Simulation summary

Al2Sr2O5 in Ima2, Sn incorporated on the Al sublattice (Sn_Al) by the study of a defect in HSE06 (on r²SCAN's structures) → defect's donor level by HSE06, below the conduction-band bottom 1.45 eV, defect's acceptor level by HSE06, above the valence-band top 3.12 eV, defect's deepest level by HSE06, from the nearer band edge 1.45 eV
RbGd2CuSe4 in Cmcm by r²SCAN+rVV10 → net moment 0.00 μB/atom
NbCoLaCaO6 in Pc by r²SCAN+U → largest atomic moment 2.62 μB, magnetisation 0.00 T, lead of parallel spins over the best other order -6 meV per magnetic atom
TlSc3 in P63/mmc by DFT (r2SCAN) → net moment 0.48 μB/atom